AgCu2Sn5 [Cm, monoclinic]
functional: HSE06
ΔH_f: 0.12 eV per atom

Co2CuMo4Ni [Pmm2, orthorhombic]
functional: PBEsol
ΔH_f: 0.05 eV per atom

MgPb2S5Sn2 [R-3m, rhombohedral]
functional: SCAN
remark: doubtful: it includes the strain energy of another functional's geometry
ΔH_f: -0.69 eV per atom

C2H6Br5SeTa [Cmc2_1, orthorhombic]
functional: PET-OMat-S+D3(BJ) (machine-learned potential)
ΔH_f: -0.61 eV per atom

Ge3Si2Sn3 [R3m, rhombohedral]
functional: HSE06
remark: doubtful: it includes the strain energy of another functional's geometry
ΔH_f: 0.16 eV per atom

KInC2O6 [R-3]
functional: HSE06
remark: doubtful: it includes the strain energy of another functional's geometry
ΔH_f: -1.69 eV per atom

Au2LaSbZn [P4/nmm, tetragonal]
functional: mBEEF
remark: doubtful: it includes the strain energy of another functional's geometry
ΔH_f: -0.75 eV per atom

Ir2Si2U [P4/nmm, tetragonal]
functional: PBEsol
remark: not the ground state
ΔH_f: -0.78 eV per atom